| Crystal | Case | Method | Remark | Quadrupole coupling C_Q of ¹⁷O [MHz] | Field-gradient asymmetry η |
|---|---|---|---|---|---|
| amorphous Ga-Zn oxide (Ga:Zn = 1:2) | O atom (of a hydroxyl; neighbours Ga at 1.89 Å (which has 4 O), Zn at 2.03 Å (4 O); H at 0.999 Å; 1.0 Å from the defect) at interstitial H (charge +1; as a hydroxyl; nearest metals Ga at 2.4 Å, Zn at 2.4 Å, Zn at 2.5 Å, Zn at 2.9 Å and Zn at 3.0 Å) | HSE06 on r²SCAN geometries | such values missed their lab check; a learned potential made the glass; includes a lasting rearrangement of the glass | 6.76 | 0.45 |